DFT results

amorphous InGaZnO₄ cooled from the melt at 3 K/ps, O atom (bonded to 1 In, 1 Ga and 1 Zn; 2.60 Å from the defect) at an O vacancy holding two H (charge +2; as one H on metal and a hydroxyl; the missing O was bonded to 3 Ga; nearest metals Ga at 1.6 Å, Ga at 2.1 Å, Ga at 2.7 Å, Ga at 2.9 Å and In at 3.4 Å) | r2SCAN meta-GGA (remark: such values missed their lab check; a learned potential made the glass; includes a lasting rearrangement of the glass) | oxygen-17 quadrupolar coupling C_Q: 6.10 MHz | electric field gradient asymmetry parameter: 0.32